Calculated properties

magnesium nickel arsenide MgNi$_4$As$_2$ (P4$_2$/mnm)
functional: GGA-PBEsol
min. optical phonon freq. at Γ (imag. as negative): 87.47 cm^-1

titanium tantalum niobium nitride TiTaNb$_2$N$_4$ (P4mm)
functional: GGA-PBEsol
min. optical phonon freq. at Γ (imag. as negative): 96.04 cm^-1

yttrium nickel germanide YNi$_2$Ge (P6$_3$/mmc)
functional: MACE-MPA-0 (machine-learned potential)
min. optical phonon freq. at Γ (imag. as negative): 76.09 cm^-1

sodium lithium rhodium hydride Na$_2$LiRhH$_6$ (Fm-3m)
functional: MACE-MPA-0 (machine-learned potential)
min. optical phonon freq. at Γ (imag. as negative): 136.9 cm^-1

Y-Ag-In compound Y$_5$AgIn$_4$ (P4/mmm)
functional: PET-MAD-S 1.6 (machine-learned potential)
min. optical phonon freq. at Γ (imag. as negative): 38.14 cm^-1

YSc4 (I4/m)
functional: GGA-PBEsol
min. optical phonon freq. at Γ (imag. as negative): 111.7 cm^-1

Al$_4$InN$_2$P$_3$ (R3m)
functional: GGA-PBEsol
min. optical phonon freq. at Γ (imag. as negative): 56.68 cm^-1

In5GaSe3S3 (Cm)
functional: rVV10
min. optical phonon freq. at Γ (imag. as negative): 40.65 cm^-1